Simulation summary

Within HSE06 (relaxed in HSE06), H_i defect in amorphous In-Hf oxide, cation ratio In:Hf = 5:1 (Δμ = 0 relative to ½H2, E_F = CBM, sample 1 with 155 atoms) (remark: a learned potential made the glass; not checked against measurements) is found to have a formation energy of the most favorable site in the +1 charge state of -1.10 eV, a minimum E_form over sites (q = -1, non-hydride structures omitted at q = -1) of 0.96 eV and an energy of formation at the most favourable site as a hydroxyl group with two neighbouring trapped electrons (charge -1) of 0.07 eV. Within HSE06 (relaxed in HSE06), H at an interstitial site in amorphous In-Ga-Zn oxide (In:Ga:Zn = 1:2:1 at. ratio) (Δμ = 0 relative to ½H2, E_F = CBM, sample 4 with 171 atoms) (remark: a learned potential made the glass; not checked against measurements) is found to have an energy of formation at the most favourable site as a hydroxyl group with two neighbouring trapped electrons (charge -1) of 0.27 eV.